Simulation summary

Crystal, Symmetry, System, Theory, Remark, Substitution energy E_sub [eV]
TiV2Si6, C222, "Cr substituting for V, 1 in 8", DFT (PBEsol), -, 0.57
rhombohedral V7Ni6, "R-3m, rhombohedral", "substitutional Fe on the vanadium site (6-fold site), 1 in 28", r²SCAN+rVV10, -, 0.75
K2LiAlH6, Fm-3m, "Na substituting for K, 1 in 8", LAK, -, 0.45
zircon-type BiVO4, -, "substitutional Ga on the vanadium site, 1 in 6", MS2, doubtful: it includes the strain energy of another functional's geometry, 5.75